| Formula | Symmetry | Case | Functional | Remark | Result | measured |
|---|---|---|---|---|---|---|
| orthorhombic Ga₅As₃Te₃ | Pmm2, no. 25 | - | a search for surface states (r²SCAN, from the crystal's gap and with no slab) | with no slab calculated | theoretical semilocal surface band gap 0.00 eV | - |
| CeSiO4 | I41/amd | - | r2SCAN | - | density 5.06 g/cm³; energy above competing phases 22 meV/atom; cohesive energy 6.68 eV/atom | - |
| tetragonal intermetallic ZnSnBi₂ | I-42d, no. 122 | - | r2SCAN | - | bulk modulus 40 GPa | - |
| monoclinic ZrO₂ | - | substitutional Nb impurity at the Zr site | the study of a defect in HSE06 (with r²SCAN's lattice and size correction) | - | defect's acceptor level by HSE06, above the valence-band top 4.32 eV; defect's deepest level by HSE06, from the nearer band edge 1.60 eV; dopant donor level below the conduction-band bottom, by HSE06 1.60 eV | - |
| monoclinic Fe₇Re(PO₄)₈ | Pm, no. 6 | - | r²SCAN+U | the magnetic order is undecided | net magnetic moment 0.02 μB/atom | - |
| tetragonal La₂Ni₄ZnSi₃ (lanthanum nickel zinc silicide) | P-4m2, no. 115 | (112) slab | r2SCAN | on (112), O next to La, H to La, Ni and Zn | energy of H2O's fragments side by side in r2SCAN -1.35 eV | - |
| Sm2SiO5 | P21/c | - | r2SCAN | - | shear modulus 59 GPa; Young's modulus 154 GPa | - |
| Pt2Ge3 | Pnma | - | r2SCAN | - | formation energy -0.41 eV/atom | - |
| orthorhombic ordered Mg₂.₅Zn₀.₅N₂ | Pmmn, no. 59 | F interstitial | the study of a defect (r²SCAN, against HSE06's band edges, with one trapped carrier's self-interaction removed) | - | defect's formation energy in mid-gap, under the growth that favours it 2.44 eV; interstitial's formation energy in mid-gap, from its element -2.74 eV | - |
| tetragonal Pb₄SnTe₅ (lead tin telluride) | I4/mmm, no. 139 | (110) slab | r²SCAN+rVV10 | - | surface energy 0.31 J/m2 | - |
| MnCoAl2 | Fm-3m | no spin | r2SCAN | - | formation energy -0.15 eV/atom | - |
| monoclinic Sr₇ScRh₈Te₈O₄₈ | C2, no. 5 | - | r2SCAN | the magnetic order is undecided | net magnetic moment 0.10 μB/atom | - |
| triclinic Cd₁₅Be₈TaO₂₄ (cadmium beryllium tantalum oxide) | P1, no. 1 | (13-1) slab | r2SCAN | - | surface energy 0.76 J/m2 | - |
| triclinic Na₂Ni(C₃H₂O₃N₃)₄·6H₂O | P-1, no. 2 | - | r²SCAN+rVV10 | - | theoretical band gap 1.96 eV | - |
| monoclinic Ba₆Si₂O | P2₁/c, no. 14 | - | r2SCAN | - | electronic permittivity by r2SCAN 17.98 | - |
| FeIn(BO3)2 | R-3 | start: r²SCAN | DFT (r²SCAN) | - | band gap of the r2SCAN run from which G0W0 starts 1.85 eV | - |
| orthorhombic Ag₂SiS₃ | Cmc2₁, no. 36 | - | r2SCAN | - | density 4.42 g/cm³; energy above competing phases 12 meV/atom; cohesive energy 3.67 eV/atom | Ag2SiS3 (monoclinic, P21/c): density = 4.3988 g/cm³ (calculated from X-ray cell) |
| orthorhombic intermetallic Mn₂RhPb₃ | Cmmm, no. 65 | - | r2SCAN | - | theoretical band gap 0.00 eV | - |
| 6-MnP₄ | - | - | r2SCAN | - | bulk modulus 144 GPa | - |
| titanite-type CaSi2O5 | C2/c | - | r²SCAN+rVV10 | - | shear modulus 68 GPa; Young's modulus 183 GPa | - |
| cubic La₃GaN (lanthanum gallium nitride) | Pm-3m, no. 221 | - | r2SCAN | - | volume 26.1 Å³/atom | - |
| Ti2C | R-3m | - | r2SCAN | - | volume 13.2 Å³/atom | - |
| tetragonal AgMg₂AlS₄ (silver magnesium aluminum sulfide) | I-42m, no. 121 | - | G0W0 with spin-orbit coupling | - | theoretical band gap 4.09 eV | - |
| monoclinic ordered Sc₀.₂₅Al₀.₇₅N | Cm, no. 8 | - | HSE06 | - | theoretical band gap 5.06 eV | - |